formula; system; theory; remark; photon energy at which the O K-edge absorption cross section first reaches 0.25 Mb [eV]; intensity-weighted mean energy of the O K-edge absorption (528–548 eV) [eV]; photon energy of the 1st of 4 absorption maxima at the oxygen K edge [eV]; absorption peak position E_peak at the O K edge (peak 2 of 4) [eV]; hν at O K-edge XAS peak 3 of 4 [eV]; O K-edge XAS peak position (4th of 4 peaks) [eV]
a-InGaZnO4; "O atom (neighbours Ga at 1.85 Å (which has 4 O), In at 2.09 Å (5 O), In at 2.23 Å (5 O); 2.83 Å from the defect) at an O vacancy (charge +2; the missing O was bonded to 3 In and 1 Ga; nearest metals In at 2.2 Å, Ga at 2.2 Å, In at 2.4 Å, In at 2.9 Å and Zn at 3.5 Å), smeared by 1 eV, energy axis anchored to the peak position measured for ZnO"; r2SCAN with a full core hole; "such values missed their lab check; a learned potential made the glass"; 531.78; 538.29; 533.4; 536.1; 539.3; 543.6